Simulation summary

Formula, Space group, System, Method, Remark, Result, experiment
baddeleyite-type TiO2, P21/c, "(001) surface, 10.0 Å film", WC, doubtful: it includes the strain energy of another functional's geometry, specific surface energy 1.0 J m⁻², "TiO2 (rutile, P42/mnm): mean surface energy = 2.2 J/m² (anhydrous surface)"
NiAs-type SnCu, P63/mmc, "Co substituting for Cu, 1 in 16", DFT-PBEsol, -, ΔE_sub -0.1 eV, -
Mo3Re intermetallic, P4/mmm, "Ta_Mo (next to 8 Mo), dopant: Ta, 16.7%", WC, -, average DOS within approximately ±0.4 eV of the Fermi level 0.726 states/eV per atom, -
ZrCrRu2 intermetallic, P4/mmm, "(110) slab, 6.7 Å thin film", RPBE, -, work function 3.7 eV, -